reaction Mo(C6H6)* → Mo* + C6H6* on Mo(110) precovered with 4.5 CN per nm², supercell area of 1.12 nm²
functional: harmonic transition-state theory on optB88-vdW//rev-vdW-DF2
remark: the same calculation in rev-vdW-DF2 missed its lab check on clean surfaces' barriers; the layer rearranges into a higher form than its reference, and a lower one may exist; only an estimate, as no saddle converged
log10 of the rate constant of the forward reaction in s⁻¹ at 200 °C: -12.3
log10 of the rate constant of the forward reaction in s⁻¹ at 300 °C: -7.9
log10 of the rate constant of the forward reaction in s⁻¹ at 400 °C: -4.8
common logarithm of the rate constant of the back reaction in s⁻¹ per site, at 300 °C and unit coverages: -2.7

the reaction Ru(cyclo[CH2CHCHCHCHCH])(CO)3* → Ru(CO)3* + cyclo[CH2CHCHCHCHCH]* on Ru(10-11)
functional: harmonic transition-state theory on rev-vdW-DF2
remark: this method missed its lab check on barriers; the barrier may be too low, as DFT didn't follow the whole path
log10 of the rate constant of the forward reaction in s⁻¹ at 200 °C: 11.4
log10 of the rate constant of the forward reaction in s⁻¹ at 300 °C: 11.8
log10 of the rate constant of the forward reaction in s⁻¹ at 400 °C: 12.1

surface decomposition of SiF2N(CH3)2* to SiFN(CH3)2* + F* on the Si termination of tetragonal-phase MoSi2(112)
functional: harmonic transition-state theory on optB88-vdW//rev-vdW-DF2
remark: the same calculation in rev-vdW-DF2 missed its lab check on barriers
log10 of the rate constant of the forward reaction in s⁻¹ at 200 °C: 5.2
log10 of the rate constant of the forward reaction in s⁻¹ at 300 °C: 6.5
log10 of the rate constant of the forward reaction in s⁻¹ at 400 °C: 7.5

the reaction Ti(CH3CH(CH3)O)2* + H* → Ti(CH3CH(CH3)O)* + CH3CH(CH3)OH* on N/Ti-terminated TiN(100)
functional: harmonic transition-state theory on r2SCAN+rVV10//rev-vdW-DF2
remark: the same calculation in rev-vdW-DF2 missed its lab check on barriers
lg(k_f/s⁻¹) at 200 °C, site-normalised, unit coverages: -14.9
lg(k_f/s⁻¹) at 300 °C, site-normalised, unit coverages: -10.0
lg(k_f/s⁻¹) at 400 °C, site-normalised, unit coverages: -6.5
common logarithm of the rate constant of the back reaction in s⁻¹ per site, at 300 °C and unit coverages: 10.1

decomposition of adsorbed SiH3SiH2 to adsorbed SiH3 and adsorbed SiH2 on the W(110) surface
functional: harmonic transition-state theory on r2SCAN+rVV10//rev-vdW-DF2
remark: the same calculation in rev-vdW-DF2 missed its lab check on barriers; an adsorbate has partly split; the path may rise further; the barrier may be far too high, as the path may not begin at the reactant's lowest pose; only an estimate, as no saddle converged; further bonds break past the saddle
log10 of the rate constant of the forward reaction in s⁻¹ at 200 °C: -12.4
log10 of the rate constant of the forward reaction in s⁻¹ at 300 °C: -7.8
log10 of the rate constant of the forward reaction in s⁻¹ at 400 °C: -4.6

the reaction SiF* → F* + Si* on Si-terminated Mo3Si(110)
functional: harmonic transition-state theory on rev-vdW-DF2
remark: this method missed its lab check on barriers
log10 of the rate constant of the forward reaction in s⁻¹ at 200 °C: 7.6
log10 of the rate constant of the forward reaction in s⁻¹ at 300 °C: 8.5
log10 of the rate constant of the forward reaction in s⁻¹ at 400 °C: 9.1
common logarithm of the rate constant of the back reaction in s⁻¹ per site, at 300 °C and unit coverages: 7.4

CH3C + O → CH2C + OH reaction with all species adsorbed on Rh(111)
functional: harmonic transition-state theory on rev-vdW-DF2
remark: this method missed its lab check on barriers
lg(k_f/s⁻¹) at 200 °C, site-normalised, unit coverages: -1.3
lg(k_f/s⁻¹) at 300 °C, site-normalised, unit coverages: 1.1
lg(k_f/s⁻¹) at 400 °C, site-normalised, unit coverages: 2.9
common logarithm of the rate constant of the back reaction in s⁻¹ per site, at 300 °C and unit coverages: 5.7

CH3CCHCH* dissociation to CH2CCHCH* + H* on Si-terminated PtSi(011) (cell axes ordered b < a < c)
functional: harmonic transition-state theory on r2SCAN+rVV10//rev-vdW-DF2
remark: the same calculation in rev-vdW-DF2 missed its lab check on barriers
log10 of the rate constant of the forward reaction in s⁻¹ at 200 °C: 1.0
log10 of the rate constant of the forward reaction in s⁻¹ at 300 °C: 3.1
log10 of the rate constant of the forward reaction in s⁻¹ at 400 °C: 4.5
common logarithm of the rate constant of the back reaction in s⁻¹ per site, at 300 °C and unit coverages: 0.0

H-transfer step from adsorbed CH2C(O)CHCHCHCH to the Ir(211) surface, CH2C(O)CHCHCHCH* → CHCHCHCHC(CH)O* + H*
functional: harmonic transition-state theory on optB88-vdW//rev-vdW-DF2
remark: the same calculation in rev-vdW-DF2 missed its lab check on barriers
log10 of the rate constant of the forward reaction in s⁻¹ at 200 °C: 6.5
log10 of the rate constant of the forward reaction in s⁻¹ at 300 °C: 7.7
log10 of the rate constant of the forward reaction in s⁻¹ at 400 °C: 8.6
common logarithm of the rate constant of the back reaction in s⁻¹ per site, at 300 °C and unit coverages: 5.2

decomposition of chemisorbed or physisorbed IrCl(CO)2 to surface-bound Ir(CO)2 and Cl on Al/Ir-terminated IrAl(110)
functional: harmonic transition-state theory on optB88-vdW//rev-vdW-DF2
remark: the same calculation in rev-vdW-DF2 missed its lab check on barriers
log10 of the rate constant of the forward reaction in s⁻¹ at 200 °C: 8.9
log10 of the rate constant of the forward reaction in s⁻¹ at 300 °C: 9.5
log10 of the rate constant of the forward reaction in s⁻¹ at 400 °C: 9.8
common logarithm of the rate constant of the back reaction in s⁻¹ per site, at 300 °C and unit coverages: 4.7

reaction Al(CH3)(Cp)* → Al(CH3)* + (Cp)* on Al-terminated Al3Ta(110)
functional: harmonic transition-state theory on optB88-vdW//rev-vdW-DF2
remark: the same calculation in rev-vdW-DF2 missed its lab check on barriers; the saddle has no imaginary mode on a rigid slab
log10 of the rate constant of the forward reaction in s⁻¹ at 200 °C: 9.6
log10 of the rate constant of the forward reaction in s⁻¹ at 300 °C: 10.2
log10 of the rate constant of the forward reaction in s⁻¹ at 400 °C: 10.5
common logarithm of the rate constant of the back reaction in s⁻¹ per site, at 300 °C and unit coverages: 9.7

reaction H2O* + Cl* → HCl* + OH* on Si/Ti-terminated C54-TiSi2(131) (axes a < b < c)
functional: harmonic transition-state theory on RPBE//rev-vdW-DF2
remark: freeing the products takes more than this barrier; a reactant or product has no intact minimum
lg(k_f/s⁻¹) at 200 °C, site-normalised, unit coverages: 0.1
lg(k_f/s⁻¹) at 300 °C, site-normalised, unit coverages: 2.3
lg(k_f/s⁻¹) at 400 °C, site-normalised, unit coverages: 3.8

dissociation of adsorbed Al(N(CH3)3) into Al* and N(CH3)3* on Cu(111)
functional: harmonic transition-state theory on RPBE//rev-vdW-DF2
log10 of the rate constant of the forward reaction in s⁻¹ at 200 °C: 4.6
log10 of the rate constant of the forward reaction in s⁻¹ at 300 °C: 6.2
log10 of the rate constant of the forward reaction in s⁻¹ at 400 °C: 7.3
common logarithm of the rate constant of the back reaction in s⁻¹ per site, at 300 °C and unit coverages: 13.1

surface decomposition of WF5* to WF4* + F* on the Si termination of tetragonal-phase WSi2(112)
functional: harmonic transition-state theory on rev-vdW-DF2
remark: this method missed its lab check on barriers; further bonds break past the saddle
log10 of the rate constant of the forward reaction in s⁻¹ at 200 °C: 12.3
log10 of the rate constant of the forward reaction in s⁻¹ at 300 °C: 12.3
log10 of the rate constant of the forward reaction in s⁻¹ at 400 °C: 12.4
common logarithm of the rate constant of the back reaction in s⁻¹ per site, at 300 °C and unit coverages: 5.2

Langmuir–Hinshelwood step HCl* + O* → OH* + Cl* on Al-terminated Al3Ti(110)
functional: harmonic transition-state theory on rev-vdW-DF2
remark: this method missed its lab check on barriers; a lower minimum lies just before the saddle; no saddle was found on the path
lg(k_f/s⁻¹) at 200 °C, site-normalised, unit coverages: 13.0
lg(k_f/s⁻¹) at 300 °C, site-normalised, unit coverages: 13.1
lg(k_f/s⁻¹) at 400 °C, site-normalised, unit coverages: 13.1

CH3CHCH2* decomposition to CH3CCH2* + H* over Mo/N-terminated β-Mo2N(001)
functional: harmonic transition-state theory on RPBE//rev-vdW-DF2
log10 of the rate constant of the forward reaction in s⁻¹ at 200 °C: 8.7
log10 of the rate constant of the forward reaction in s⁻¹ at 300 °C: 9.5
log10 of the rate constant of the forward reaction in s⁻¹ at 400 °C: 10.0
common logarithm of the rate constant of the back reaction in s⁻¹ per site, at 300 °C and unit coverages: 7.6
log10 of the reaction probability per gas-surface collision at 300 °C: -6.9

reaction Ni(acac)2* + H* → Ni(acac)* + Hacac* on Si-terminated NiSi2(111), Hacac: acetylacetone (enol), acac: acetylacetonate
functional: harmonic transition-state theory on optB88-vdW//rev-vdW-DF2
remark: the same calculation in rev-vdW-DF2 missed its lab check on barriers; the path may rise further; only an estimate, as no saddle converged
lg(k_f/s⁻¹) at 200 °C, site-normalised, unit coverages: 0.9
lg(k_f/s⁻¹) at 300 °C, site-normalised, unit coverages: 2.5
lg(k_f/s⁻¹) at 400 °C, site-normalised, unit coverages: 3.7
common logarithm of the rate constant of the back reaction in s⁻¹ per site, at 300 °C and unit coverages: -6.8

the reaction CHCHC* → CCHC* + H* on Ni(111)
functional: harmonic transition-state theory on RPBE//rev-vdW-DF2
log10 of the rate constant of the forward reaction in s⁻¹ at 200 °C: 5.0
log10 of the rate constant of the forward reaction in s⁻¹ at 300 °C: 6.5
log10 of the rate constant of the forward reaction in s⁻¹ at 400 °C: 7.5
common logarithm of the rate constant of the back reaction in s⁻¹ per site, at 300 °C and unit coverages: 7.7

cleavage of hydrogen from surface-bound CH3N, with CH2N and H both staying adsorbed, on RuAl(100) terminated by aluminum
functional: harmonic transition-state theory on RPBE//rev-vdW-DF2
log10 of the rate constant of the forward reaction in s⁻¹ at 200 °C: 9.1
log10 of the rate constant of the forward reaction in s⁻¹ at 300 °C: 9.8
log10 of the rate constant of the forward reaction in s⁻¹ at 400 °C: 10.2
common logarithm of the rate constant of the back reaction in s⁻¹ per site, at 300 °C and unit coverages: 9.1